Simulation summary

## TiVWNbO8 in Pmmm, no. 47
DFT (PBEsol) results
mass density: 6.505 g/cm3
mean nearest-neighbor separation: 1.961 Å
a-axis lattice constant: 2.890 Å
b-axis length: 6.587 Å
unit cell dimension c: 6.752 Å
average distance from W to its 6 nearest neighbors: 1.983 Å

## Hf4Sn2SiGeO16 in P-4m2
DFT (PBEsol) results
mass density: 7.535 g/cm3
mean nearest-neighbor separation: 1.862 Å
a-axis lattice constant: 6.690 Å
unit cell dimension c: 6.440 Å
average distance from Si to its 4 nearest neighbors: 1.655 Å
average distance from Ge to its 4 nearest neighbors: 1.762 Å